Computed values

HSE06 gives the Al3 Pd2 Pt1 Zr3(10-10) surface in P-62m (17.9 Å thick film) a computed bandgap energy of 0.00 eV.

HSE06 gives ordered Rb0.5K0.5ZnP in P-3m1 an atomic volume of 25.6 Å³/atom.

PBE0 predicts that Ag3 Cu1 Ge2 Se8 Zn2 in C2 has a computed bandgap energy of 1.43 eV.

DD-PBE0 gives Cs1 H6 K1 Si1 in F-43m a computed largest energy gap near the Fermi level of 4.682 eV and a computed electronic gap between occupied and empty levels of 4.682 eV.

HSE03 gives As1 Li1 Sn1 in R-3m a computed bandgap energy of 0.00 eV.

r2SCAN gives a neutral vacancy on the Pb sublattice (VPb) (site 1 of 4) in Pb7 S2 Se5 in C2/m (42-atom supercell, referenced to the pure elements) a defect formation energy of 2.41 eV.

HSE06+D3(BJ) predicts that a Bi substitutional on S (BiS) in S1 Se3 Sn1 Ta1 in P3m1 (site fraction 1/4) (remark: doubtful: it includes the strain energy of another functional's geometry) has a substitution energy of 2.36 eV.

HSE06 gives an Al substitutional on Zn (AlZn) in N6 Zn1 in P1 (site fraction 1/4) (remark: doubtful: the cells may differ in a second way, such as a distortion that only some of them made, so their differences needn't come from the stated change) a computed largest energy gap near the Fermi level of 3.183 eV and a computed electronic gap between occupied and empty levels of 0.000 eV.